* MgZrN2 (I41/amd): r²SCAN Fröhlich polaron mass for holes 0.827 mₑ, Fröhlich α_e 0.80, E_b of the large electron polaron 65.1 meV, Fröhlich hole–LO-phonon coupling constant α 1.13, Fröhlich polaron binding energy for holes 93.3 meV, mean longitudinal optical phonon energy ħω_LO 81 meV
* Mo5Si6 (I4/mmm): r2SCAN, for the best-conducting or the mean polarisation (remark: above a zero of ε1 at 2.48 eV that is too damped to count) lowest plasmon energy ħω_p (highest-conductivity or averaged polarization) 22.81 eV
* Li2SrAl (No. 225): isotropic Eliashberg theory in PBEsol superconducting transition temperature from isotropic Eliashberg theory 3.2 K
* SrAl2SiP (No. 156): GGA-PBEsol ρ(300 K) 30.8 micro-ohm cm
* LiLaIn2I6 (No. 146): r2SCAN+rVV10 formation energy per atom -1.12 eV atom⁻¹
* SrBi2O6 (No. 162): r²SCAN electron density-of-states effective mass 0.43 mₑ, minimum directional electron effective mass 0.40 mₑ, largest principal value of the conduction-band effective mass tensor 0.55 mₑ, energy separation to the next conduction band at the CBM 2.27 eV, m*_DOS,h 8.59 mₑ, smallest principal effective mass of holes 2.81 mₑ
* KSbS2 (C2/c): an independent-particle absorption spectrum (r2SCAN, shifted to HSE06's gap) ε_∞ (IPA) 5.59, IPA birefringence Δn(0) in the static limit 0.563, index of refraction n(λ → ∞) at the independent-particle level 2.37, polarization anisotropy of the absorption onset 0.53 eV, calculated optical absorption edge minus bandgap 0.19 eV
* Tl2BeCl4 (No. 62): r2SCAN+rVV10 (remark: without LO-TO splitting) ω_max(Γ) 577 cm^-1
* caesium peroxide (No. 71): G0W0@r2SCAN (with r2SCAN's spin-orbit coupling added) calculated lowest direct G₀W₀ quasiparticle gap including SOC 3.98 eV, lowest direct bandgap relative to the fundamental bandgap (one-shot GW with spin-orbit interaction) 0.05 eV
* CsAu2Zn (No. 166), wavelength: 633, thickness: 10: r2SCAN+rVV10 minimum plasma energy over polarizations 1.52 eV, ratio of the two largest principal plasma energies (smaller/larger) 1, R at 633 nm 65 %, negative of the ratio of the real to the imaginary part of the permittivity at 633 nm 1.76, lightness in CIE L*a*b* colour space 83, red–green coordinate a* 0.00
* LiAlO2 (Pna21): HSE calculated E_g^dir 7.10 eV
* Sr2Rh2Ir3B4 (F222): r²SCAN magnetic moment per atom 0.00 Bohr magnetons per atom